Relaxed structures from a DFT study of As on Si's site at the C core of the 90° Shockley partial in SiC (F-43m)

They can include metastable forms and reference structures, such as a clean host or a free molecule. Learned potentials proposed many of the starting structures, and made any amorphous part.

The defect in the dipole's cell (AsC288Si287, charge +1), relaxed in r2SCAN:
576
Lattice="15.0888 -15.1411 0.0158 16.9147 15.1411 -0.0209 0 0 12.3218" pbc="T T T"
Si 17.462 -12.285 0.011
C 8.442 -7.878 0.016
C 13.825 -7.881 0.006
Si 15.612 -7.252 0.005
C 15.645 -5.363 0.005
C 20.928 -5.381 0.006
Si 22.7 -4.79 0.022
Si 6.599 -4.692 0.011
Si 17.433 -4.734 0.003
C 22.753 -2.901 0.024
C 27.846 -2.915 0.008
C 6.524 -2.803 0.006
C 17.538 -2.844 0
Si 2.876 -2.195 0.011
Si 14.034 -2.196 0.002
C 2.616 -0.308 0.032
C 14.294 -0.313 0.003
Si 0.814 0.32 0.004
Si 6.051 0.361 0.016
C 16.278 2.212 -0.002
Si 18.077 2.844 -0.006
Si 23.517 2.767 0.039
Si 12.824 2.899 0
C 18.153 4.734 0.001
C 23.546 4.686 0.026
C 12.867 4.765 0.005
Si 14.628 5.377 0.002
Si 19.946 5.357 0.004
C 9.34 7.242 -0.003
C 14.636 7.255 0.006
C 19.966 7.254 0.002
Si 11.104 7.85 0.019
Si 16.4 7.887 0
Si 21.752 7.891 0.006
C 11.082 9.715 0.047
C 16.363 9.775 -0.004
C 21.731 9.79 -0.004
Si 12.828 10.352 0.006
Si 18.127 10.409 -0.007
C 18.031 12.299 -0.015
Si 14.475 12.901 -0.018
Si 10.914 0.501 0.138
Si 24.522 -2.329 0.169
C 25.058 -0.495 0.61
Si 8.814 0.505 1.165
C 26.592 -0.489 1.318
C 9.41 -2.732 1.448
C 13.055 -12.935 1.547
C 14.74 -10.405 1.548
C 20.031 -10.367 1.53
Si 16.511 -9.77 1.547
C 11.13 -7.882 1.547
C 16.492 -7.884 1.545
C 21.776 -7.882 1.538
Si 18.264 -7.251 1.544
Si 12.936 -7.247 1.547
C 12.967 -5.351 1.547
C 18.292 -5.369 1.543
C 7.55 -5.296 1.547
Si 20.067 -4.756 1.545
Si 9.368 -4.658 1.508
Si 14.774 -4.727 1.546
C 20.148 -2.87 1.54
C 14.879 -2.836 1.547
Si 16.696 -2.204 1.539
Si 11.339 -2.15 1.526
C 22.165 -0.385 1.489
C 16.936 -0.317 1.526
Si 18.759 0.311 1.498
Si 30.18 0.307 1.511
C 3.261 2.228 1.533
C 13.647 2.22 1.541
C 18.96 2.2 1.528
C 8.448 2.319 1.466
As 26.26 2.727 1.547
Si 20.788 2.807 1.532
Si 4.984 2.904 1.516
Si 10.2 2.947 1.524
Si 15.424 2.85 1.54
C 15.495 4.737 1.542
C 20.846 4.711 1.542
C 26.244 4.71 1.539
C 10.219 4.795 1.538
Si 6.698 5.401 1.507
Si 11.989 5.38 1.544
Si 17.273 5.369 1.541
C 17.29 7.26 1.541
C 22.667 7.254 1.549
Si 13.747 7.871 1.547
Si 19.069 7.892 1.54
C 13.714 9.75 1.549
C 19.041 9.788 1.536
Si 15.464 10.392 1.537
Si 20.82 10.433 1.535
C 15.372 12.28 1.524
Si 17.112 12.928 1.524
C 16.888 14.821 1.519
Si 14.825 -12.293 1.55
Si 11.161 -9.784 1.551
Si 23.547 -7.295 1.55
Si 7.541 -7.224 1.558
C 23.543 -5.445 1.559
Si 25.292 -4.842 1.625
C 3.825 -2.813 1.555
Si 21.921 -2.28 1.554
Si 26.967 -2.336 1.556
Si 5.61 -2.143 1.568
C 5.336 -0.257 1.613
C 11.757 -0.299 1.589
Si 3.482 0.343 1.564
Si 13.5 0.329 1.558
Si 22.647 5.335 1.567
C 11.989 7.244 1.556
C 25.264 -2.994 1.715
C 24.327 2.104 1.654
Si 23.906 0.2 1.877
C 9.092 -0.277 2.893
Si 8.602 -2.102 3.021
C 29.282 -0.338 3.011
Si 27.415 0.231 2.969
Si 21.334 0.264 3.021
Si 7.579 2.947 3.014
C 7.58 4.801 3.042
C 15.716 -12.927 3.089
Si 17.468 -12.286 3.093
C 12.053 -10.42 3.089
C 17.396 -10.402 3.087
Si 13.844 -9.777 3.089
Si 19.152 -9.761 3.081
C 8.442 -7.88 3.096
C 13.824 -7.886 3.086
C 19.132 -7.888 3.083
Si 15.612 -7.254 3.085
Si 20.896 -7.275 3.08
Si 10.239 -7.224 3.086
C 15.646 -5.365 3.084
C 20.903 -5.417 3.085
C 10.257 -5.302 3.071
Si 22.669 -4.849 3.092
Si 12.082 -4.701 3.087
Si 17.432 -4.735 3.083
Si 6.651 -4.634 3.093
C 22.676 -3.021 3.09
C 27.849 -2.903 3.103
C 12.165 -2.805 3.096
C 17.535 -2.847 3.08
C 6.646 -2.669 3.091
Si 2.868 -2.198 3.089
Si 14.025 -2.19 3.09
Si 19.324 -2.225 3.077
C 2.624 -0.307 3.087
C 14.297 -0.307 3.111
C 19.545 -0.335 3.056
Si 0.826 0.322 3.071
Si 10.864 0.347 3.091
Si 16.103 0.324 3.085
C 27.259 2.15 3.095
C 11.015 2.237 3.059
C 16.285 2.212 3.078
C 21.657 2.156 3.095
C 5.822 2.351 3.068
Si 18.084 2.842 3.073
Si 29.064 2.829 3.064
Si 12.789 2.855 3.076
C 12.846 4.735 3.083
C 18.159 4.736 3.078
C 23.544 4.684 3.13
Si 25.337 5.347 3.11
Si 9.342 5.398 3.073
Si 14.617 5.362 3.082
Si 19.953 5.361 3.083
C 14.629 7.245 3.085
C 9.338 7.252 3.082
C 19.976 7.265 3.08
Si 11.107 7.845 3.102
Si 16.395 7.882 3.081
Si 21.768 7.909 3.085
C 11.091 9.699 3.13
C 16.36 9.77 3.077
C 21.762 9.83 3.075
Si 12.827 10.354 3.095
Si 18.124 10.406 3.074
C 18.026 12.296 3.065
Si 14.469 12.91 3.057
Si 6.015 0.501 3.215
Si 23.511 2.767 3.209
Si 24.356 -2.356 3.269
C 23.842 -0.515 3.733
Si 8.107 0.511 4.25
C 22.303 -0.503 4.404
C 8.438 2.32 4.549
C 13.038 -12.94 4.624
Si 14.815 -12.3 4.629
C 14.735 -10.41 4.629
C 20.03 -10.364 4.63
Si 11.153 -9.775 4.633
Si 16.508 -9.773 4.628
C 11.14 -7.872 4.623
C 16.489 -7.887 4.626
C 21.778 -7.881 4.621
Si 18.26 -7.255 4.623
Si 23.547 -7.286 4.638
Si 7.54 -7.225 4.64
Si 12.938 -7.245 4.626
C 12.972 -5.351 4.622
C 18.287 -5.376 4.624
C 23.544 -5.43 4.645
C 7.549 -5.299 4.632
Si 20.06 -4.769 4.623
Si 9.365 -4.66 4.623
Si 14.777 -4.728 4.624
C 20.135 -2.893 4.621
C 3.807 -2.831 4.623
C 14.886 -2.84 4.623
C 9.403 -2.734 4.619
Si 21.905 -2.332 4.612
Si 26.96 -2.281 4.635
Si 16.698 -2.204 4.621
Si 5.575 -2.144 4.628
C 26.734 -0.383 4.551
C 16.939 -0.318 4.621
Si 3.42 0.335 4.646
Si 13.436 0.341 4.647
Si 18.74 0.314 4.603
Si 30.159 0.305 4.574
C 3.254 2.229 4.622
C 13.636 2.222 4.62
C 18.949 2.205 4.616
Si 15.421 2.847 4.617
Si 20.769 2.821 4.624
Si 4.98 2.909 4.62
Si 10.194 2.901 4.598
C 15.493 4.735 4.621
C 20.838 4.721 4.627
C 26.279 4.713 4.623
C 10.215 4.767 4.609
Si 6.699 5.399 4.593
Si 11.983 5.369 4.626
Si 17.272 5.365 4.619
C 11.987 7.236 4.638
C 17.289 7.256 4.62
C 22.663 7.261 4.63
Si 13.747 7.865 4.627
Si 19.068 7.888 4.62
C 13.716 9.741 4.628
C 19.037 9.78 4.613
Si 15.463 10.394 4.616
Si 20.814 10.423 4.614
C 15.371 12.286 4.603
Si 17.112 12.93 4.602
C 16.89 14.824 4.584
Si 25.3 -4.831 4.685
C 25.278 -2.976 4.741
Si 11.296 -2.152 4.651
C 5.163 -0.283 4.682
C 11.575 -0.269 4.694
C 24.556 2.142 4.742
Si 26.327 2.816 4.666
Si 22.64 5.347 4.654
Si 24.987 0.253 4.957
C 7.825 -0.284 5.96
Si 21.509 0.258 6.05
Si 8.32 -2.136 6.093
C 19.634 -0.338 6.102
C 29.361 -0.34 6.127
Si 27.57 0.258 6.084
C 21.689 2.158 6.138
C 5.874 2.256 6.144
Si 7.588 2.934 6.102
C 7.579 4.79 6.128
Si 9.344 5.386 6.148
C 18.031 12.299 6.146
Si 14.472 12.904 6.144
C 15.708 -12.927 6.171
Si 17.46 -12.285 6.172
C 12.054 -10.414 6.171
C 17.395 -10.398 6.168
Si 13.84 -9.775 6.171
Si 19.149 -9.743 6.163
C 8.442 -7.879 6.177
C 13.824 -7.882 6.167
C 19.137 -7.87 6.163
Si 15.61 -7.253 6.167
Si 20.907 -7.256 6.162
Si 10.242 -7.236 6.165
C 15.645 -5.363 6.166
C 20.927 -5.382 6.167
C 10.272 -5.327 6.15
Si 22.699 -4.789 6.184
Si 6.599 -4.692 6.172
Si 12.091 -4.713 6.162
Si 17.433 -4.734 6.164
C 22.753 -2.901 6.185
C 27.846 -2.918 6.17
C 6.524 -2.803 6.166
C 12.195 -2.823 6.161
C 17.538 -2.845 6.161
Si 2.875 -2.195 6.172
Si 14.034 -2.196 6.163
Si 19.336 -2.222 6.153
C 2.615 -0.308 6.193
C 14.294 -0.313 6.164
Si 0.813 0.321 6.166
Si 16.092 0.323 6.152
Si 6.051 0.361 6.177
C 16.278 2.212 6.158
C 27.269 2.157 6.167
C 11.071 2.346 6.153
Si 18.077 2.843 6.155
Si 23.537 2.759 6.231
Si 29.047 2.833 6.157
Si 12.824 2.899 6.16
C 18.152 4.734 6.161
C 23.547 4.684 6.19
C 12.867 4.765 6.166
Si 25.347 5.338 6.171
Si 14.628 5.377 6.163
Si 19.946 5.357 6.166
C 9.34 7.241 6.158
C 14.636 7.255 6.167
C 19.966 7.254 6.163
Si 11.104 7.85 6.181
Si 16.399 7.887 6.161
Si 21.753 7.892 6.168
C 11.082 9.714 6.209
C 16.363 9.775 6.157
C 21.73 9.791 6.157
Si 12.828 10.351 6.167
Si 18.127 10.409 6.154
Si 24.521 -2.328 6.333
Si 10.914 0.501 6.298
C 25.057 -0.5 6.768
Si 8.814 0.505 7.326
C 26.59 -0.494 7.478
C 9.41 -2.732 7.609
C 8.448 2.319 7.626
C 13.052 -12.935 7.707
Si 14.817 -12.294 7.711
C 14.738 -10.406 7.709
C 20.031 -10.367 7.691
Si 11.132 -9.799 7.713
Si 16.509 -9.77 7.708
C 11.13 -7.885 7.707
C 16.492 -7.884 7.706
C 21.776 -7.883 7.699
Si 12.932 -7.251 7.708
Si 18.263 -7.251 7.705
Si 23.546 -7.295 7.711
Si 7.542 -7.225 7.72
C 12.967 -5.351 7.708
C 18.292 -5.369 7.704
C 23.542 -5.446 7.72
C 7.55 -5.295 7.708
Si 20.067 -4.755 7.706
Si 9.368 -4.658 7.669
Si 14.773 -4.728 7.707
C 20.149 -2.869 7.701
C 3.824 -2.812 7.716
C 14.879 -2.836 7.708
Si 21.923 -2.275 7.715
Si 26.965 -2.333 7.716
Si 16.696 -2.204 7.7
Si 5.61 -2.143 7.729
Si 11.339 -2.15 7.687
C 22.171 -0.382 7.65
C 11.757 -0.299 7.75
C 16.936 -0.317 7.687
Si 3.482 0.343 7.724
Si 13.5 0.329 7.719
Si 18.759 0.311 7.659
Si 30.176 0.311 7.673
C 3.26 2.228 7.694
C 13.647 2.22 7.702
C 18.96 2.2 7.689
Si 26.265 2.729 7.713
Si 20.79 2.806 7.694
Si 4.983 2.904 7.677
Si 10.2 2.946 7.685
Si 15.424 2.85 7.701
C 15.495 4.737 7.703
C 20.845 4.711 7.703
C 26.243 4.668 7.7
C 10.219 4.795 7.699
Si 22.649 5.334 7.728
Si 6.698 5.401 7.668
Si 11.989 5.38 7.705
Si 17.273 5.369 7.701
C 11.989 7.243 7.718
C 17.29 7.26 7.702
C 22.666 7.255 7.71
Si 13.747 7.871 7.708
Si 19.069 7.892 7.701
C 13.714 9.749 7.71
C 19.04 9.788 7.697
Si 15.463 10.393 7.698
Si 20.82 10.433 7.696
C 15.371 12.28 7.685
Si 17.11 12.929 7.684
C 16.887 14.821 7.68
Si 25.291 -4.841 7.786
C 5.336 -0.257 7.774
C 24.383 2.108 7.817
C 25.263 -2.996 7.877
Si 23.917 0.23 8.03
C 9.092 -0.277 9.054
Si 27.404 0.26 9.122
C 15.715 -12.927 9.25
C 12.051 -10.421 9.249
C 17.395 -10.402 9.247
Si 13.838 -9.779 9.247
Si 19.151 -9.76 9.242
C 13.824 -7.886 9.247
C 19.132 -7.888 9.243
Si 15.61 -7.255 9.246
Si 20.896 -7.275 9.241
Si 10.237 -7.226 9.243
C 15.646 -5.366 9.245
C 20.904 -5.417 9.246
C 10.257 -5.301 9.231
Si 12.082 -4.701 9.247
Si 17.432 -4.735 9.244
C 17.535 -2.847 9.241
Si 2.868 -2.198 9.249
Si 19.324 -2.225 9.238
Si 8.602 -2.102 9.182
C 2.624 -0.307 9.248
C 19.546 -0.335 9.217
C 29.278 -0.336 9.172
Si 0.825 0.322 9.231
Si 16.103 0.324 9.246
Si 21.337 0.267 9.179
C 11.015 2.237 9.22
C 16.285 2.212 9.239
C 27.244 2.162 9.223
C 5.822 2.351 9.229
Si 18.083 2.842 9.233
Si 29.035 2.822 9.219
Si 7.578 2.947 9.175
Si 12.789 2.855 9.237
C 12.846 4.735 9.244
C 18.158 4.736 9.239
C 7.58 4.801 9.203
Si 25.347 5.335 9.242
Si 9.342 5.398 9.234
Si 14.617 5.362 9.243
Si 19.952 5.361 9.242
C 14.629 7.245 9.246
C 9.338 7.252 9.243
C 19.976 7.265 9.241
Si 16.395 7.882 9.242
Si 21.768 7.909 9.244
C 16.36 9.77 9.238
C 21.762 9.831 9.236
Si 18.124 10.406 9.234
C 18.026 12.296 9.225
Si 14.467 12.914 9.217
Si 17.467 -12.286 9.253
C 8.442 -7.881 9.256
Si 22.669 -4.848 9.253
Si 6.651 -4.634 9.254
C 22.676 -3.02 9.25
C 27.849 -2.904 9.263
C 12.165 -2.805 9.257
C 6.646 -2.668 9.252
Si 14.024 -2.19 9.251
C 14.297 -0.307 9.272
Si 10.864 0.347 9.252
C 21.657 2.157 9.257
Si 23.524 2.761 9.34
C 23.544 4.684 9.288
Si 11.107 7.845 9.263
C 11.091 9.699 9.291
Si 12.827 10.355 9.255
Si 24.355 -2.351 9.428
Si 6.015 0.501 9.376
C 23.843 -0.514 9.893
Si 8.107 0.511 10.411
C 22.304 -0.502 10.565
C 26.732 -0.383 10.707
Si 30.159 0.305 10.729
C 8.438 2.32 10.71
C 16.89 14.824 10.745
C 13.038 -12.94 10.782
Si 14.815 -12.299 10.788
C 14.735 -10.409 10.789
C 20.03 -10.364 10.791
Si 11.152 -9.775 10.786
Si 16.508 -9.773 10.787
C 11.14 -7.872 10.783
C 16.489 -7.887 10.787
C 21.778 -7.88 10.782
Si 18.26 -7.255 10.783
Si 23.547 -7.285 10.798
Si 7.54 -7.225 10.794
Si 12.938 -7.245 10.785
C 12.972 -5.351 10.782
C 18.287 -5.376 10.785
C 23.544 -5.429 10.806
C 7.549 -5.299 10.793
Si 20.06 -4.768 10.784
Si 25.3 -4.83 10.845
Si 9.365 -4.66 10.783
Si 14.777 -4.728 10.784
C 20.135 -2.893 10.782
C 3.807 -2.831 10.784
C 14.886 -2.84 10.784
C 9.403 -2.734 10.78
Si 21.905 -2.331 10.772
Si 26.96 -2.28 10.791
Si 11.296 -2.152 10.811
Si 16.698 -2.204 10.781
Si 5.575 -2.144 10.789
C 5.163 -0.283 10.843
C 16.939 -0.318 10.782
Si 3.42 0.335 10.807
Si 13.436 0.341 10.808
Si 18.74 0.314 10.763
C 3.254 2.229 10.783
C 13.636 2.222 10.781
C 18.947 2.205 10.777
Si 15.421 2.847 10.778
Si 20.767 2.821 10.778
Si 26.327 2.815 10.769
Si 4.98 2.909 10.781
Si 10.194 2.901 10.759
C 15.493 4.735 10.782
C 20.837 4.721 10.787
C 26.279 4.713 10.781
C 10.215 4.767 10.77
Si 22.639 5.348 10.804
Si 6.699 5.399 10.754
Si 11.983 5.369 10.787
Si 17.272 5.365 10.78
C 11.987 7.236 10.799
C 17.289 7.256 10.781
C 22.663 7.262 10.79
Si 13.747 7.866 10.788
Si 19.068 7.888 10.78
C 13.716 9.742 10.789
C 19.037 9.78 10.774
Si 15.463 10.394 10.776
Si 20.814 10.423 10.774
C 15.37 12.285 10.763
Si 17.112 12.93 10.763
C 25.278 -2.975 10.901
C 11.575 -0.269 10.855
C 24.557 2.142 10.903
Si 24.986 0.254 11.114
C 7.825 -0.284 12.121
Si 27.578 0.232 12.236
Si 21.508 0.255 12.206
C 15.71 -12.927 12.331
C 12.057 -10.412 12.331
C 17.395 -10.398 12.329
Si 13.847 -9.772 12.33
Si 19.15 -9.743 12.323
C 19.137 -7.869 12.324
Si 20.907 -7.256 12.323
Si 10.243 -7.234 12.322
C 10.272 -5.327 12.311
Si 12.092 -4.712 12.322
C 12.195 -2.823 12.322
Si 19.335 -2.222 12.313
Si 8.32 -2.136 12.254
C 19.634 -0.338 12.263
C 29.366 -0.342 12.287
Si 16.092 0.323 12.313
C 27.288 2.148 12.288
C 21.685 2.157 12.297
C 5.874 2.256 12.305
C 11.071 2.346 12.314
Si 29.075 2.841 12.312
Si 7.588 2.934 12.263
C 7.579 4.79 12.289
Si 25.336 5.349 12.303
Si 9.344 5.386 12.309
